Calculated properties

wurtzite GaN (space group P63mc), Ge on Ga's site next to Mg on Ga's site, charge 0 | r²SCAN (remark: such values missed their lab check, which had only other elements) | initial-state chemical shift of the gallium 2p binding energy for one atom 2.7 Å from the centre of the defect, referenced to the perfect lattice 0.05 eV | initial-state Ga 2p core-level binding-energy shift relative to the perfect crystal (single atom 2.8 Å from the defect center, lower value of the 2 inequivalent sites at that distance) 0.00 eV | Ga 2p BE(defective) − BE(pristine), initial state only, single atom, higher-valued of 2 kinds of site at 2.8 Å from the defect centre 0.06 eV | initial-state chemical shift of the gallium 2p binding energy for one atom 3.5 Å from the centre of the defect, referenced to the perfect lattice -0.18 eV | initial-state Ga 2p core-level binding energy shift relative to the pristine crystal, averaged over 2 atoms at 4.2 Å from the defect center (lower value of 2 inequivalent site types at that distance) -0.21 eV | Ga 2p BE(defective) − BE(pristine), initial state only, single atom, higher-valued of 2 kinds of site at 4.2 Å from the defect centre 0.22 eV
beta-Si3N4 (space group P63/m), C on Si's site next to Ti on Si's site, charge +1, spin 1/2, about C1 symmetry, nucleus: Si with 4 N at 1.72 to 1.73 Å, 1.72 Å from the atom with the most spin, the lower in isotropic coupling's size of 2 such | HSE06 | spin-up minus spin-down electron count in the atom's Voronoi cell 0.011 electrons | s-orbital spin population in the atom's PAW sphere -0.003 electrons | local p-channel spin population (PAW-sphere projection) -0.006 electrons | d-projected spin magnetization within the atom's PAW sphere 0.010 electrons
RuSi (space group Pm-3m), added Pd atom, having taken the site of one Si, which it pushed off | r²SCAN | magnetic moment on the Pd atom 0 μB | trace of the relaxation volume tensor 28.4 Å³ | shortest palladium-silicon distance 2.57 Å | shortest palladium-ruthenium distance 2.65 Å
zinc telluride, P(Te), charge -1, no free-carrier scattering, 1e20 defects/cm³ | HSE06 (partly with r²SCAN force constants) + T-matrix and Boltzmann transport (remark: the same calculation in r2SCAN missed its lab check on dopants that give free carriers; the defect's scattering is probably a little low) | phonon thermal conductivity degradation (T = 300 K) 21 % | additional thermal resistivity at room temperature 15 m K/kW
monoclinic HfO2 (space group P21/c), Ba on Hf's site next to W on Hf's site, charge -1, spin 1/2, about C1 symmetry, nucleus: O with 1 W at 2.11 Å and 3 Hf at 2.17 to 2.36 Å, 2.11 Å from the atom with the most spin | HSE06 | principal component of A(¹⁷O) with the smallest absolute value 5.56 MHz | ¹⁷O principal hyperfine coupling constant (middle by magnitude) 7.04 MHz | largest-magnitude principal value of the ¹⁷O hyperfine tensor -14.7 MHz | core-polarisation term of the isotropic ¹⁷O HFCC 3.94 MHz
an extra Ir atom in amorphous silicon oxycarbide with 9% C and no H, charge +3, Fermi level at mid-gap, mean over cells' lowest sites | DD-PBE0 on r²SCAN geometries (remark: not checked against measurements; the glass is a bond-switching model) | E_sol (ref. free Ir atom) 1.95 eV
pristine Ir(111), C atom (in C8H20N2Si; bonded to 3 H and C; one of 6 alike) of reacted SiH2(NHtBu)2 (split into C8H20N2Si (on Ir) and 2 × H (on Ir)), coverage 0.63 per nm² | PBEsol ΔSCF on r²SCAN+rVV10 geometries (remark: its lab check passed, but had no case like this; other products may be lower; the hole is probably overscreened in this small cell; a charge-transfer final state, so the main line may lie higher) | C 1s BE (vs. E_F, one-point calibration to experiment) 284.70 eV
atomic Cl on IrSi(011) (axes b < a < c, Si-terminated) already carrying 8.9 Cl per square nanometre, 1.57 nm² cell | rev-vdW-DF2 (remark: this method missed its lab check on clean surfaces) | adsorption energy E_ads (negative = bound) -2.65 eV | adsorption energy penalty vs. the clean surface (positive = weaker binding) 1.00 eV
amorphous SiO2 with 4.1 OH per nm², C atom (in a molecule with no bond to the surface; bonded to 2 H, N and C; one of 2 alike) of intact adsorbed HNEt2, coverage 0.69 per nm² | r²SCAN ΔSCF on r²SCAN+rVV10 geometries (remark: its lab check passed, but had no case like this; one small patch, and a learned potential made the glass; the surface is metastable, as it has a lower form; at best metastable, as a reacted form is lower) | C 1s BE (vs. E_vac of the adsorbate-free surface, one-point calibration to experiment) 291.13 eV
rutile germanium(IV) oxide, Bi(Ge) | DD-RSH-CAM (remark: a charge may not be stable; this method missed its lab check on levels) | emission bandwidth at room temperature for hole capture by a center of charge 0 0.78 eV
zinc-blende Si0.5Ge0.5, Mn hopping between interstitial positions, an ordered alloy, path: the lowest for long-range travel, charge 0 | r²SCAN (remark: an unconfirmed saddle; not checked against measurements) | lowest principal value of the migration dipole tensor, P_saddle − ⟨P_ground⟩ with the ground state averaged over its orientations (positive when it dilates the lattice) 1.8 eV | middle eigenvalue of ΔP = P_saddle − ⟨P_ground state⟩, with ⟨ ⟩ the average over orientations (positive for lattice expansion) 2.5 eV | highest principal value of the activation elastic dipole tensor (saddle point minus orientation-averaged ground state, positive for expansion) 3.5 eV
zinc-blende ZnS (space group F-43m), interstitial Pt, in the lowest form on its migration path | HSE06 (remark: not checked against measurements) | Ω_rel at q = 0 23.0 Å³